α-cristobalite SiO2(101) with a single-silanol surface concentration of 4.9 × 10¹⁴ cm⁻², reaction Ge-O-H* + ZnEt2 → Ge-O-ZnEt* + C2H6 (next cycle's ligand exchange; following O-H* + GeCl4 → O-GeCl3* + HCl and then O-GeCl3* + H2O → O-GeCl2(OH)* + HCl and then O-GeCl2(OH)* + H2O → O-GeCl(OH)2* + HCl and then O-GeCl(OH)2* + H2O → O-Ge(OH)3* + HCl; the grafted Ge is bonded to one O of the surface), computational cell spanning 1.63 nm^2 by HSE06-D3(BJ)//r2SCAN+rVV10 (remark: r2SCAN+rVV10 missed its lab check on barriers) → activation energy E_a measured from the adsorbed state 0.90 eV, ΔE‡ relative to separated reactants 0.12 eV, overall barrier for reaction and desorption, taken as the largest uphill energy difference from any earlier to any later state 0.90 eV
otherwise H-terminated Si(110), reaction C2H4(g) → C2H4* (addition to dangling bonds; one C atom bonds to each site) at two top atoms that face each other across a trough (bare Ge and bare Ge), 1.25 nm² simulation cell by rev-vdW-DF2//r2SCAN+rVV10 (remark: r2SCAN+rVV10 missed its lab check on barriers) → E_a from the adsorbed state 0.14 eV, apparent activation energy (TS relative to the separated reactants) -0.37 eV, barrier for the reverse reaction 1.75 eV, energetic span δE, max(E_j − E_i) with state j after state i 0.14 eV
otherwise adsorbate-free Si(001)-(2×1), reaction SiHCl2* → SiCl2* + H* (decomposition of an adsorbed fragment; the group's H moves to a surface Si atom that is three or more bonds from its site, and its Si atom bonds to a surface Si atom that is bonded to its site) at neighbouring atoms of two dimers in one row (Si-SiHCl2 and Si-H), 2.36 nm² simulation cell by rev-vdW-DF2//r2SCAN+rVV10 (remark: r2SCAN+rVV10 missed its lab check on barriers; a lower path may exist; the reference surface isn't in its lowest form; the reference surface relaxed to a lower form) → energy barrier 0.89 eV, barrier for the reverse reaction 1.65 eV
H-Ge(110) surface with each top Ge atom singly terminated, etch step (*Ge)(*GeH)2Ge• + C2F6(g) → (*Ge)(*GeH)2GeF + CF3(CF2)(g) (the dangling bond taking F from C2F6), lateral cell size: 1.36 nm² by HSE06-D3(BJ)//r2SCAN+rVV10 (remark: this method missed its lab check on barriers; semilocal DFT tends to lower or remove radicals' barriers) → E_a (from the adsorbed state) 1.53 eV, E(TS) − E(separated reactants) 1.36 eV, activation energy of the reverse reaction starting from the adsorbed products 1.05 eV, overall reaction barrier, taken as the greatest climb from any state to a later one on the energy profile including desorption 1.53 eV
β-Si3N4(0001) with 6.0 NH2 and 6.0 NH per nm², etch step (*N)SiF3 + HF(g) + HF(g) → *NH + HF(g) + SiF4(g) (HF breaking the last Si-N back bond, with a second HF as the proton's relay; once the site has reacted with 2 HF; the site also has a dative bond), 1.50 nm² cell by RPBE//r2SCAN+rVV10 (remark: r2SCAN+rVV10 missed its lab check on barriers; a higher saddle may lie on the way; a lower path may exist; other bonds change too; the reference surface relaxed to a lower form; the saddle covers only a later part of the step) → E_a from the adsorbed state 2.12 eV
AlOF in amorphous form, ligand transfer F* + BBr3 → Br* + BFBr2, which hands Br to a top Al atom (originally bonded to 4 F and 2 O), in-plane supercell area: 1.39 nm2 by rev-vdW-DF2//r2SCAN+rVV10 (remark: r2SCAN+rVV10 missed its lab check on barriers; a lower path may exist; one site of one small amorphous model; the saddle may be that of another motion; the starting site has a lower form) → E_a from the adsorbed state 0.85 eV, energy of the transition state relative to the isolated reactants 0.48 eV, activation energy of the reverse reaction, measured from the adsorbed products 0.27 eV
diamond(100)-(2×1), with one H on each dimer atom, etch step (*C)2(*CH)CH + HCl(g) → (*C)2CHCl + *CH2 (HCl breaking the C-C dimer bond), 1.01 nm² cell by RPBE//r2SCAN+rVV10 (remark: r2SCAN+rVV10 missed its lab check on barriers; a higher saddle may lie on the way; the saddle covers only a later part of the step) → E_a (from the adsorbed state) 2.27 eV, E(TS) − E(separated reactants) 2.33 eV, overall barrier height (largest energy of any state relative to any preceding state) 2.33 eV
bixbyite In2O3(111) with a bridging hydroxyl coverage of 3.4 OH/nm², reaction O-ZnCl* + H2O → O-Zn(OH)* + HCl (co-reactant's ligand exchange; following O-H* + ZnCl2 → O-ZnCl* + HCl; the grafted Zn is bonded to one O and one OH of the surface), 1.78 nm² simulation cell by HSE06-D3(BJ)//r2SCAN+rVV10 (remark: r2SCAN+rVV10 missed its lab check on barriers; a lower path may exist; no saddle was found) → E_a from the adsorbed state 2.55 eV
clean InAs(001)-(2×4)β2, reaction In(CH3)3(g) → In(CH3)2* + CH3* (dissociative adsorption) at the two atoms of one dimer (bare As and bare As), top-layer dimer, 2.96 nm² cell by r2SCAN+rVV10 (remark: this method missed its lab check on barriers; a barrierless path may exist) → E_a from the adsorbed state 1.06 eV, apparent activation energy (TS relative to the separated reactants) 0.29 eV, barrier for the reverse reaction 1.93 eV, energetic span δE, max(E_j − E_i) with state j after state i 1.06 eV
clean rutile TiO2(110), reaction NH3 → NH2* + H* (dissociative adsorption), 1.15 nm² simulation cell by r2SCAN+rVV10 (remark: this method missed its lab check on barriers; sensitive to the slab's thickness) → E_a from the adsorbed state 0.77 eV, apparent activation energy (TS relative to the separated reactants) -0.64 eV, barrier for the reverse reaction 0.03 eV
otherwise H-covered GaN(0001)-(2×2) N-adatom surface, reaction OH* + H* → H2O(g) (recombinative desorption) at an adatom and the nearest rest atom (N-H and Ga-OH), 1.05 nm² simulation cell by rev-vdW-DF2//r2SCAN+rVV10 (remark: r2SCAN+rVV10 missed its lab check on barriers; the saddle may be that of another motion) → energy barrier 2.45 eV
rutile SnO2(110), hydroxylated with 4.7 terminal OH/nm² and 4.7 bridging OH/nm², reaction O-H* + SiH3(NiPr2) → O-SiH3* + HNiPr2 (first ligand exchange), 1.29 nm² simulation cell by RPBE//r2SCAN+rVV10 (remark: r2SCAN+rVV10 missed its lab check on barriers; a higher saddle may lie on the way; a lower path may exist; other bonds change too; sensitive to the slab's thickness) → energy barrier from a local minimum to a saddle point, largest along the path 0.31 eV, apparent activation energy (TS relative to the separated reactants) 0.75 eV, energetic span of the reaction path, desorption included (largest rise from any state to a later one) 0.77 eV
Rh(111) surface, no adsorbates or surface termination groups, reaction Me* → CH2* + H* (ligand's decomposition on a metal; following CH4 → Me* + H), 0.99 nm² simulation cell by r2SCAN+rVV10 (remark: r2SCAN+rVV10's magnetism here may be an artefact) → forward barrier from the beginning of the reaction path 0.41 eV, barrier for the reverse reaction 0.56 eV
bare monoclinic ZrO2(-111), etch step SF4(g) → F (on 1 Zr) + SF3 (on 1 O and 2 Zr) (SF4 breaking its S-F bond), 1.33 nm² cell by r2SCAN+rVV10 (remark: not checked against measurements; no saddle was found; the barrier from the intact adsorbed state is unknown) → forward barrier from the starting geometry of the path 0.00 eV
bare Pt(111), reaction N2H4 → NH2* + NH2* (dissociative adsorption), 1.07 nm² cell by r2SCAN+rVV10 (remark: this method missed its lab check on barriers; a structure isn't fully relaxed; its electronic state is in doubt) → E_a from the adsorbed state 0.71 eV, apparent activation energy (TS relative to the separated reactants) -1.00 eV
fluorinated alpha-Al2O3(0001), 15.3 F/nm², ligand transfer F* + Al(CH3)3 → CH3* + AlF(CH3)2, which hands CH3 to a top Al atom (originally bonded to 3 O and 3 F; already with 2 CH3 in place of as many F), in-plane supercell area: 1.37 nm2 by r2SCAN+rVV10 (remark: this method missed its lab check on barriers; a lower path may exist; a surface atom is also pulled from its site; other bonds change too; the saddle may be that of another motion) → E_a from the adsorbed state 1.31 eV, energy of the transition state relative to the isolated reactants 0.82 eV, reverse reaction barrier with an intermediate as the initial state 0.76 eV, effective barrier including desorption, defined as the largest rise from any state to a later state 2.19 eV